Calculated properties

At the r2SCAN meta-GGA level, a (010)-oriented monoclinic GaAlN$_{2}$ surface in Cm (film thickness 7.9 Å) shows a theoretical bandgap energy of 2.6 eV.
According to optB88-vdW, a neutral Ni vacancy (V$_{Ni}$) (4-fold site) in tetragonal Y$_{2}$RuNi$_{3}$Ga$_{4}$ in P$\bar{4}$m2 (30-atom supercell, elemental reference states) (remark: doubtful: it includes the strain energy of another functional's geometry) has an E$_{form}$ of 1.2 eV.
At the HSE12 level, orthorhombic V$_{2}$MoMn in Pmma shows a density of states within about 0.4 eV of the Fermi energy of 0.424 states/eV per atom.
At the r2SCAN meta-GGA level, Pd6Bi5AsSb2 in P1 (far pair) shows a density of states within about 0.4 eV of the Fermi energy of 0.444 states/eV per atom.
At the HSE06 hybrid DFT level, N substituting for O in Cs2UO2Cl4 in C2/m (12.5% N) shows a theoretical energy separation between the highest filled and lowest empty states of 2.094 eV, a cell spin magnetic moment of 1 μB and a maximum site-projected spin moment of 0.588 μB.
According to DFT (PBEsol), a (100)-oriented tetragonal LaRhNiGa$_{2}$ surface in P4/nmm (film thickness 8.5 Å) has an E$_{vac}$ − E$_{F}$ of 3.9 eV.
According to r2SCAN meta-GGA, a (010)-oriented monoclinic SrV$_{2}$O$_{6}$ surface in C2/m (film thickness 7.3 Å) has a theoretical min. direct gap of 2.959 eV.
According to r2SCAN+rVV10, substitutional Fe on the Si site (Fe$_{Si}$) in A15 Cr$_{3}$Si (on 1 of 8 sublattice sites) has a ΔE$_{sub}$ of 2.1 eV.
According to r2SCAN meta-GGA, Zr substituting for Hf (site 1 of 4) in TiHf4NbC6 in P3m1 (1 in 16) has a density of states within about 0.4 eV of the Fermi energy of 0.189 states/eV per atom.
According to r2SCAN-L, rhombohedral SrCa$_{2}$Zn$_{2}$Si$_{2}$ in R$\bar{3}$m has a density of states within about 0.4 eV of the Fermi energy of 0.414 states/eV per atom.
At the optB86b-vdW level, a (100)-oriented tetragonal Ca$_{2}$Pd$_{2}$Bi surface in P4/mbm (film thickness 11.6 Å) (remark: doubtful) shows a density of states within about 0.2 eV of the Fermi energy of 0.437 states/eV per atom.
At the r2SCAN meta-GGA level, Re substituting for Co in Co3Si in P63/mmc (1 in 18) shows a mean dopant-site bond length (CN = 12) of 2.496 angstrom and a ΔV/V (per-atom volumes) of 2.583 %.